{"compound": "monoclinic HfO₂", "system": "ruthenium dopant on a hafnium site", "method": "r2SCAN with HSE06 band edges", "remark": "less sure for a partly filled d or f shell; the host's gap may be too narrow", "(2-/-) defect level above the top of the valence band [eV]": 3.99, "(2-/-) defect level below the bottom of the conduction band [eV]": 1.69, "(4-/2-) defect level above the top of the valence band [eV]": 5.02, "(4-/2-) defect level below the bottom of the conduction band [eV]": 0.66}
{"compound": "4H-SiC", "system": "interstitial hydrogen atom neighboring an interstitial hydrogen atom, net spin moment: 1 μB for charge -1, 0 μB for charge -2", "method": "DD-r2SCAN", "remark": "one charge is never the lowest (negative U); the pair isn't bound at some charges", "(2-/-) defect level above the top of the valence band [eV]": 1.68, "(2-/-) defect level below the bottom of the conduction band [eV]": 1.82}
{"compound": "S_Mo in free-standing monolayer 2H-MoS₂", "method": "r2SCAN+rVV10", "remark": "such values missed their lab check", "(0/+) defect level above the top of the valence band [eV]": 0.03, "(0/+) defect level below the bottom of the conduction band [eV]": 1.73, "(+1/0) charge transition level relative to the vacuum level [eV]": -6.13, "(-/0) defect level above the top of the valence band [eV]": 1.38, "(-/0) defect level below the bottom of the conduction band [eV]": 0.39, "(0/-1) charge transition level relative to the vacuum level [eV]": -4.79}